Computed values

theta-aluminum(III) oxide, gallium–nitrogen complex (Ga_Al–N_O), charge 0, spin 1/2, on the Al site with 4 O at a mean 1.77 Å and the O site with 3 Al at a mean 1.79 Å, about C1 symmetry, nucleus: O with 3 Al at 1.75 to 1.88 Å, 2.85 Å from the atom with the most spin by DD-PBE0 on HSE06 geometries -> isotropic part of the ¹⁷O hyperfine tensor -2.54 MHz, electron–nuclear dipolar coupling constant T for ¹⁷O (A∥ = A_iso + 2T) -2.25 MHz, e²qQ/h for ¹⁷O 3.02 MHz, ∫(ρ↑ − ρ↓) dV over the atom's Voronoi cell 0.011 electrons
monoclinic ZrO2 (space group P21/c), Mg on Zr's site next to Y on Zr's site, charge 0, spin 1/2, about C1 symmetry, nucleus: O with 1 O at 1.32 Å, 1 Zr at 2.28 Å and 1 Y at 2.40 Å, 1.32 Å from the atom with the most spin by PBEsol on HSE06 geometries -> isotropic part of the ¹⁷O hyperfine tensor -20.5 MHz, electron–nuclear dipolar coupling constant T for ¹⁷O (A∥ = A_iso + 2T) -60.5 MHz, ∫(ρ↑ − ρ↓) dV over the atom's Voronoi cell 0.349 electrons